Calculated properties

| crystal | symmetry | functional | computed bandgap [eV] |
|---|---|---|---|
| Cd3HgZn2Te5Se | Cm, #8 | PBEsol | 0.35 |
| Ti2SbS | R3m, #160 | HSE06 | 0.00 |